Ca + Os system (two neutral atoms in free space), lowest electronic state found, the interaction energy over the bare nuclei's repulsion; scalar-relativistic r2SCAN (remark: not checked against measurements; lacks spin-orbit coupling, which matters here); screening function Φ(R = 1 Å) 0.00618; screening function Φ(R = 1.1 Å) 0.00418; screening function Φ(R = 1.2 Å) 0.00279; screening function Φ(R = 1.3 Å) 0.00182; screening function Φ(R = 1.4 Å) 0.00114; screening function Φ(R = 1.5 Å) 0.000675
scission of surface-bound CH2NH into surface-bound CH2 and NH on the Al/Co termination of CoAl(110); rev-vdW-DF2; length of the breaking C-N bond in the transition state 1.95 Å; magnitude of the imaginary vibrational wavenumber at the saddle point, slab kept rigid 549 cm^-1; Q_ads^TS (Bader, net) -1.57 e; ZPE(TS) − ZPE(reactant state) -0.10 eV
InGaZnO4 in P2/m, Zn on Ga's site next to interstitial H, Ga and Zn ordered in rows, charge +1, spin 1/2, about C1 symmetry, nucleus: Zn with 4 O at 1.93 to 1.99 Å, 2.48 Å from the atom with the most spin; HSE (remark: the isotropic part lacks core polarization); ⁶⁷Zn isotropic hyperfine interaction A_iso -22.4 MHz; ⁶⁷Zn anisotropic hyperfine constant b (A∥ = a + 2b) 2.73 MHz
α-quartz SiO2(0001) with 9.7 geminal silanols per nm², etch step (*O)SiF3 + HF(g) → *OH + SiF4(g) (HF breaking the last Si-O back bond; once the site has reacted with 1 HF), 1.44 nm² cell; transition-state theory on r2SCAN+rVV10 (remark: this method missed its lab check on barriers; a higher saddle may lie on the way); lg(r/s⁻¹) per free surface site at 25 °C, starting from the gas at a pressure of 1 Torr -12.9; lg(r/s⁻¹) per free surface site at 250 °C, starting from the gas at a pressure of 1 Torr -6.8; lg(r/s⁻¹) per free surface site at 600 °C, starting from the gas at a pressure of 1 Torr -3.4; lg(k/s⁻¹) at 25 °C, reactant already adsorbed -11.5; lg(k/s⁻¹) at 250 °C, reactant already adsorbed -1.6; lg(k/s⁻¹) at 600 °C, reactant already adsorbed 3.7
Ta(NMe2)5 adsorbed on Ru(0001), with a full layer of H in fcc hollows, coverage 0.99 per nm², reacted: TaC10H31N5 (with H from the surface, unbound); vdW-DF2 (remark: not checked against measurements; other products may be lower); energy change on reactive adsorption of the gas-phase molecule (negative if exothermic) -1.16 eV
the gas-phase reaction Ga(OEt) → Ga + OEt; ωB97M(2)//PBE0-D3(BJ) (remark: not checked against measurements); BDE at 298 K 401.4 kJ/mol
m-ZrO2 (111) slab in vacuum (P21/c, 5 cation layers), at +3% biaxial strain, bare; PBEsol on r2SCAN+rVV10 geometries (remark: not checked against measurements); surface energy (mean of both faces, relative to the equally strained crystal) 1.4 J/m^2; energy above the unstrained bulk P21/c phase 504.5 meV per cation; energy of the equally strained parent crystal relative to the unstrained bulk monoclinic (P21/c) phase 58.6 meV per cation; absolute vacuum-level difference between the two surfaces 0.00 eV
LiRuIn2 in Fm-3m, r2SCAN structure; r2SCAN + Boltzmann transport with a constant mean free path (remark: this method missed its lab check; the mean Hall coefficient's sign depends on the scattering that is assumed); low-field Hall coefficient R0 at T = 295 K -0.567 ×10⁻¹⁰ m³/C